*CF2 → *CF + *F over Ir(100) was studied in r²SCAN+rVV10//rev-vdW-DF2 (remark: the same calculation in rev-vdW-DF2 missed its lab check), where its reaction barrier measured from the adsorbed reactant equals 0.42 eV.
the reaction Rh(EtCp)(cod)* → Rh(cyclo[CH2CH2CHCHCH2CHCHCH])(EtCp)* + H* on Rh(211) precovered with 11.2 H per nm² (1.78 nm² cell, cod: 1,5-cyclooctadiene) was studied in optB88-vdW//rev-vdW-DF2 (remark: the same calculation in rev-vdW-DF2 missed its lab check on clean surfaces' barriers; an adsorbate's ring lies on the surface, and has nearly left its metal; the barrier may be too high, as the path starts above the reactants' lowest state), where its reaction barrier measured from the adsorbed reactant equals 1.18 eV.